Q: What does rev-vdW-DF2 give for adsorbed Si2H6 on Mo(110) with preadsorbed (CH3)3CN at 1.7 per nm² (1.75 nm² cell) (remark: an adsorbed state may be short-lived; only a state on top of the layer, and a chemisorbed one may have been missed; it may split as it lands)?
A: The largest Si-H bond length inside the adsorbate is 1.50 angstrom and the Si–Si bond distance in the adsorbate is 2.35 angstrom.

Q: What does rev-vdW-DF2 give for Si2H6 adsorbed on Si-terminated tetragonal MoSi2(112) precovered with 4.0 N(CH3)2 per nm² (1.24 nm² cell)?
A: The largest Si-H bond length inside the adsorbate is 1.50 angstrom and the Si–Si bond distance in the adsorbate is 2.35 angstrom.